[r²SCAN molecular dynamics] reconstructed clean m-HfO2(001) surface, subsequently with S substituted for O at 0.9 nm⁻², recoil ejection of Hf from the surface, kick along the outward normal to the Hf atom, which has 5 Hf-O and 1 Hf-S bonds to the surface and lies 0.88 Å below the highest atom, 1.06 nm² cell at 0 K, one trajectory after a recoil of 15.38 eV, the departing fragment being the kicked atoms with any ligands that hung on them, less any that have broken away (remark: may be off, as the trajectory didn't conserve energy well): greatest force pulling the departing fragment back = 7.16 eV/Å, rise of the leaving fragment at the point of greatest force pulling it back = 2.58 Å